DFT results

Within HISS, a (001)-oriented surface of lanthanum vanadate (LaVO₄) (I4₁/a) (5.9 Å thick layer) (remark: doubtful: it includes the strain energy of another functional's geometry) is found to have a surface energy γ of 0.7 J m-2.

a (001)-oriented Hf₂CuSi₄ surface (Cmcm) (3.6 Å thick layer) was studied in BEEF-vdW (remark: doubtful: it includes the strain energy of another functional's geometry), where its surface energy γ equals 1.8 J m-2.

Within r2SCAN+rVV10, a (010)-oriented Sr₃NiAu surface (C2/m) (8.2 Å thick layer) is found to have a surface energy γ of 0.7 J m-2.

a (10-10)-oriented Hf₃PdNi₂Al₃ surface (P-62m) (6.0 Å thick layer) was studied in r2SCAN, where its surface energy γ equals 2.4 J m-2.

a (10-10)-oriented Ca₂Mg₃Ir surface (P6₃/mmc) (10.2 Å thick layer) was studied in mBEEF (remark: doubtful: it includes the strain energy of another functional's geometry), where its surface energy γ equals 0.7 J m-2.

a (100)-oriented YIr₂P₂ surface (P4/nmm) (4.1 Å thick layer) was studied in HSE06 (remark: doubtful: it includes the strain energy of another functional's geometry), where its surface energy γ equals 1.5 J m-2.

a (11-20)-oriented LiAuH₂ surface (R-3m) (11.0 Å thick layer) was studied in r2SCAN+D3(BJ)-ATM, where its surface energy γ equals 0.5 J m-2.

Within r2SCAN, a (100)-oriented TaMo surface (P4/nmm) (8.0 Å thick layer) is found to have a surface energy γ of 3.5 J m-2.